Within r2SCAN+rVV10, a 5-atom Zn cluster on θ-TaN(0001), with a full layer of NH in the places of the next N (unreacted with the surface) (remark: this method missed its lab check; a larger cell may hold a lower, longer shape; the program warned about an electronic state; the slab's magnetism may be an artefact; an idealized termination) is found to have a heaped or upright minus flat-lying energy difference of -0.98 eV.
a 4-atom Au cluster on monolayer 1T-SnS2 (unreacted with the surface) was studied in DFT (PBEsol) (remark: the same calculation in r2SCAN+rVV10 missed its lab check), where its heaped or upright minus flat-lying energy difference equals -0.40 eV.
Within RPBE, Cu_4/IrO₂(110) (clean surface) (no reaction with the surface) (remark: the same calculation in r2SCAN+rVV10 missed its lab check; may include a change of the surface itself; the thin slab distorts) is found to have a heaped or upright minus flat-lying energy difference of 0.84 eV.
a 6-atom In cluster on CH₃-terminated Si(111), with one CH₃ per top-layer Si atom (no reaction with the surface) was studied in DFT (PBEsol) (remark: the same calculation in r2SCAN+rVV10 missed its lab check; may include a change of the surface itself), where its heaped or upright minus flat-lying energy difference equals -0.38 eV.
Within r2SCAN+rVV10, an adsorbed tungsten cluster of 6 atoms on graphene (no reaction with the surface) (remark: this method missed its lab check) is found to have a heaped or upright minus flat-lying energy difference of -3.81 eV.
W_n (n = 6) on bare rutile-phase TiO₂(110) (no reaction with the surface) was studied in DFT (PBEsol) (remark: the same calculation in r2SCAN+rVV10 missed its lab check; the program warned about an electronic state; depends on the slab's thickness; the flat form isn't level), where its heaped or upright minus flat-lying energy difference equals -2.29 eV.
Fe_5 on β-Si₃N₄(101̄0) (4.5 NH₂ nm⁻² and 4.5 NH nm⁻²) (no reaction with the surface) was studied in r2SCAN+rVV10 (remark: this method missed its lab check; may include a change of the surface itself; the flat form isn't level), where its heaped or upright minus flat-lying energy difference equals -1.60 eV.
Within r2SCAN+rVV10, a 5-atom Mg cluster on monolayer MoTe2 (unreacted with the surface) (remark: this method missed its lab check) is found to have a heaped or upright minus flat-lying energy difference of 0.31 eV.
a 5-atom Al cluster on TiN(111) terminated by a complete F layer at the positions of the next N layer (no reaction with the surface) was studied in DFT (PBEsol) (remark: the same calculation in r2SCAN+rVV10 missed its lab check; a lower flat form between the capping groups may have been missed; a larger cell may hold a lower, longer shape; rests on an intact structure that is metastable against reacting with the surface; an idealized termination), where its heaped or upright minus flat-lying energy difference equals -0.28 eV.
Within rev-vdW-DF2, the Mn_6 cluster on a 1T-HfS₂ monolayer (no reaction with the surface) (remark: the same calculation in r2SCAN+rVV10 missed its lab check; the flat form isn't level) is found to have a heaped or upright minus flat-lying energy difference of -0.40 eV.
5-atom Ta cluster on the Rh(111) surface (no reaction with the surface) was studied in RPBE (remark: the same calculation in r2SCAN+rVV10 missed its lab check), where its heaped or upright minus flat-lying energy difference equals 0.79 eV.
3-atom Sb cluster on the Ir(111) surface (no reaction with the surface) was studied in RPBE (remark: the same calculation in r2SCAN+rVV10 missed its lab check), where its heaped or upright minus flat-lying energy difference equals 2.91 eV.
Within HSE06+D3(BJ)//r2SCAN+rVV10, Pd_6/ZnO(101̄0) (wurtzite, bare surface) (no reaction with the surface) (remark: the same calculation in r2SCAN+rVV10 missed its lab check) is found to have a heaped or upright minus flat-lying energy difference of -0.34 eV.
Within DFT (PBEsol), a 5-atom Zn cluster on Cu(111) (unreacted with the surface) (remark: the same calculation in r2SCAN+rVV10 missed its lab check; a larger cell may hold a lower, longer shape) is found to have a heaped or upright minus flat-lying energy difference of 0.24 eV.
Within r2SCAN+rVV10, 3-atom Re cluster on α-cristobalite SiO₂(101) with 4.9 F per 100 Å² (no reaction with the surface) (remark: this method missed its lab check; rests on an intact structure that is metastable against reacting with the surface) is found to have a heaped or upright minus flat-lying energy difference of -0.13 eV.
a 3-atom Mg cluster on Co(0001) (unreacted with the surface) was studied in r2SCAN+rVV10 (remark: this method missed its lab check; the program warned about an electronic state), where its heaped or upright minus flat-lying energy difference equals 3.59 eV.